Compound & Space group & Case & Functional & Remark & E_vac − E_VBM [eV] \\
\hline
(01-12) delafossite CuAlO2 surface & R-3m & O-terminated, with CuAl beneath, from the bulk band edges & DFT-r2SCAN & - & 5.0 \\
(100) Na2Li2B2O5 surface & Cmcm & Na2Li2B2O5-terminated, with Na2Li2B2O5 beneath, from the bulk band edges & DFT-HSE06 & - & 6.7 \\
(001) BaCu2Te2 surface & Pnma & CuTe-terminated, with Cu beneath, from the bulk band edges & r2SCAN+rVV10 & - & 4.3 \\
(102) CuHg2GaS4 surface & I-4 & S-terminated, with CuHg2GaS2 beneath, from the bulk band edges & DFT-HSE06 & - & 6.0 \\
AgZnPS4 & Pna21 & (110) surface, ending in S over AgS, from the bulk band edges & DFT-HSE06 & - & 7.2 \\
beta-V2O5 & P21/m & (102) surface, ending in O over V, O, O, O, 2 O, 2 V, 2 O, V and O, from the bulk band edges & r2SCAN+rVV10 & - & 8.8 \\
TmP5 & P21/m & (010) surface, ending in TmP over P, from the bulk band edges & DFT-r2SCAN & 4f levels left out & 4.5 \\
(111) SrCu3O4 surface & Cmmm & O-terminated, with Cu, O and SrCu beneath, from the bulk band edges & DFT-r2SCAN & - & 4.6 \\
(101) Bi2Cu2O2TeS surface & P4mm & S-terminated, with Cu beneath, from the bulk band edges & DFT-HSE06 & - & 5.1 \\
MnP2O6 & C2/c & (11-1) surface, ending in O (out of P2O2) over P (out of PO), O (out of MnO), O, O and 2 O, from the bulk band edges & r2SCAN+U & - & 8.2 \\
(11-20) ordered GeTe0.875Se0.125 surface & R3m & Ge4Te3Se-terminated, with Ge beneath, from the bulk band edges & r2SCAN+rVV10 & - & 4.7 \\
(512) Ba3SrCa2Te6 surface & C2/m & terminated by Ba2SrCaTe4 (out of Ba3SrCa2Te6), with Ba3SrCa2Te6 beneath, from the bulk band edges & r2SCAN+rVV10 & - & 4.5 \\